crystal & system & theory & remark & result \\
\hline
disordered RuO2 layer on Ru(0001), with 3.8 OH per nm² (a model of ruthenium's native oxide), carrying the product of MoCl5 → MoCl4* + Cl* & reaction MoCl4* + H2 → MoHCl3* + HCl, 1.57 nm² supercell & RPBE//r2SCAN+rVV10 & not checked against measurements; its electronic state is in doubt; one patch of a glass that a learned potential made; the precursor's own reaction is doubtful & energy change of reaction from isolated reactants to adsorbed products 1.07 eV; E(separated products) − E(separated reactants) 1.12 eV; product desorption energy 0.05 eV \\
a-HfO2 slab with 6.7 surface OH per nm² & reaction O-H* + HfCp2Me2 → O-Hf(C5H5)2Me* + CH4 (HfCp2Me2 = bis(cyclopentadienyl)dimethylhafnium) at a full inhibitor layer of butanethiol (bound by BuSH + OH* → C4H9S* + H2O; 3.3 per nm²), less one molecule per cell,, 1.19 nm² supercell, gas pressure 10 Pa & transition-state theory on optB88-vdW//r2SCAN+rVV10 & not checked against measurements; from a constrained structure, not a true saddle; one patch of a glass that a learned potential made; the top may be a constrained point on the way into the layer; with estimated vibrations & log10 of the reaction probability per impingement at T = 250 °C -1.6 \\
pristine Cu(110) & tricarbonyl(trimethylenemethane)ruthenium adsorbed on a full inhibitor layer of (dimethylamino)trimethylsilane (bound by SiMe3(NMe2) → SiC5H14N* + ½ H2; 1.9 per nm²), 1.08 nm² supercell & rev-vdW-DF2//r2SCAN+rVV10 & not checked against measurements & E_ads of the molecule (negative = bound) -0.54 eV \\
model of the native oxide film on cobalt, wurtzite CoO(0001) with bridging OH at a surface density of 5.7 nm⁻² & reaction O-H* + Hf(NMe2)4 → O-Hf(NMe2)3* + HNMe2 (Hf(NMe2)4 = tetrakis(dimethylamido)hafnium) at a full inhibitor layer of 3-hexyne (bound by hexyne + H* → C6H11*; 2.8 per nm²), less one molecule per cell,, 1.40 nm² supercell, gas pressure 10 Pa & transition-state theory on r2SCAN+rVV10 & not checked against measurements; from a constrained structure, not a true saddle; the top may be a constrained point on the way into the layer; with estimated vibrations & Arrhenius activation energy for reaction from the adsorbed state (250 °C) 0.55 eV; lg(A/s⁻¹) for the forward reaction of the adsorbed reactant, T = 250 °C 12.1; log10 of the forward rate constant from the adsorbed state (s⁻¹) at 250 °C 6.8; common logarithm of the rate coefficient for the reverse process (per second) at 250 °C 2.1; log10 of the reaction probability per impingement at T = 250 °C -4.3 \\
clean TiN (100) facet & reaction [C7H8N]* + MoO2Cl2 → Cl* + [C7H8N]MoO2Cl at a full inhibitor layer of p-toluidine (bound by toluidine → C7H8N* + ½ H2; 5.6 per nm²), 1.78 nm² supercell & rev-vdW-DF2//r2SCAN+rVV10 & not checked against measurements; other bonds change too; the top may be a constrained point on the way into the layer & TS energy relative to separated reactants 4.78 eV \\
Mo(110), with half a layer of O in threefold hollows (2×1) & bis(ethylcyclopentadienyl)ruthenium adsorbed on a full inhibitor layer of aniline (bound by aniline → C6H6N* + ½ H2; 3.9 per nm²), 1.82 nm² cell, gas at 10 Pa & transition-state theory on r2SCAN+rVV10 & not checked against measurements; with estimated vibrations & log10 of the equilibrium fractional coverage by the intact molecule at 250 °C, ignoring reactions -8.4 \\
pristine W(110) & reaction [C2H5O]* + HfCl4 → Cl* + [C2H5O]HfCl3 at a full inhibitor layer of ethanol (bound by EtOH → C2H5O* + ½ H2; 6.7 per nm²), less one molecule per cell,, 1.48 nm² supercell, gas pressure 10 Pa & transition-state theory on rev-vdW-DF2//r2SCAN+rVV10 & not checked against measurements; from a constrained structure, not a true saddle; the reference layer relaxed to a lower form; the top may be a constrained point on the way into the layer; with estimated vibrations & log10 of the forward rate constant from the adsorbed state (s⁻¹) at 250 °C 0.1 \\
amorphous InGaZnO4 with 6.9 OH per nm² & reaction O-H* + MoOCl4 → O-MoOCl3* + HCl, 1.16 nm² cell & r2SCAN+rVV10 & this method missed its lab check on barriers; a higher saddle may lie on the way; an unconfirmed saddle; includes a rearrangement of the surface; one patch of a glass that a learned potential made; the adsorbed molecule has a nearly broken bond; the slab has a lower form & activation energy from the adsorbed state 1.76 eV \\